1. melt-quenched amorphous InGaZnO₄ (quench rate 270 K/ps), O atom (bonded to 2 In and 1 Zn; 3.22 Å from the defect) at interstitial H (charge -1; as H on metal; nearest metals In at 1.8 Å, Zn at 2.0 Å, Zn at 2.5 Å, Ga at 3.2 Å and Zn at 3.2 Å): LAK on r2SCAN geometries (remark: such values missed their lab check; a learned potential made the glass; usually not the lowest form at this charge; includes a lasting rearrangement of the glass) ¹⁷O quadrupolar coupling constant C_Q 4.08 MHz